First-principles data

KNbO3/KxAg1−xNbO3 (x = 0.5) heterostructure, (001) orientation, at the in-plane lattice constant of KNbO3 by a dielectric-dependent hybrid with spin–orbit coupling (remark: this method failed a lab check: barrier for electrons) → conduction band offset ΔE_c (positive if lower in KNbO3) 0.081 eV
ZrAg/AlGaN2(0001) Schottky junction by r2SCAN → interfacial energy per unit area (γ_int) 0.76 J/m²
P6/mmm NdGa2(10-11) on Cmce FeSi2(110) by r2SCAN+rVV10 → shortest nearest-neighbor distance across the interface 2.44 Å, interface dipole Δ -0.95 eV
InxAl1−xAs (x = 0.3125)/AlAs1−xSbx (x = 0.25) heterostructure, (001) orientation, at the in-plane lattice constant of In0.4375Ga0.5625As by HSE06 with spin–orbit coupling → conduction band offset ΔE_c (positive if lower in In0.3125Al0.6875As) -0.089 eV, valence band offset ΔE_v (positive if lower in AlAs0.75Sb0.25) -0.152 eV, calculated energy gap of In0.3125Al0.6875As 1.798 eV, calculated energy gap of AlAs0.75Sb0.25 1.557 eV